{"formula": "Ti-alloyed polar Pca2₁ HfO2 with Ti on 6.25% of cation sites", "case": "(001) film, 0% biaxial strain, one Hf30Ti2O64 SQS, lowest-barrier unconstrained switching path found, 32 f.u.", "xc": "r2SCAN", "remark": "not checked against measurements", "polarisation switching barrier [meV per formula unit]": 36.8}
{"formula": "polar orthorhombic (Pca21) Hf0.75Zr0.25O2 with La on 6.25% of the cation sites and compensating vacancies on 1.56% of the O sites", "case": "stress-free, one quasi-random Hf23Zr7La2O63 cell, uniform polarization reversal with the polar and spacer layers swapping roles", "xc": "r2SCAN", "remark": "not checked against measurements", "polarisation switching barrier [meV per formula unit]": 59.9, "energy of the switched state referenced to the as-built state, dopants staying on the same sites [meV per formula unit]": 28.9, "half the switched polarization along c [μC/cm2]": 44.3}